bare β-Si3N4(0001), band of the rock of CH3 bonded to C (mixed with the C-C stretch of CH3 bonded to C; the 3rd highest in wavenumber of 4 such; 5 modes per cell) at the reacting site after the step Hf(NEtMe)4 → Hf(NEtMe)3* + NEtMe*, 1.5 nm² cell; rev-vdW-DF2 (remark: such values missed their lab check in r2SCAN+rVV10; the product may have lower forms); harmonic wavenumber (intensity-weighted mean) 1008 cm-1
alpha-Al2O3 (R-3c), Cl on O's site next to interstitial O, charge +1, C1 symmetry, local vibrational mode: the only one, mainly a stretch of O-O; PBEsol at r²SCAN's lattice (remark: its lab check passed, but had no case like this; the structure may be metastable in r2SCAN); harmonic wavenumber 1110 cm-1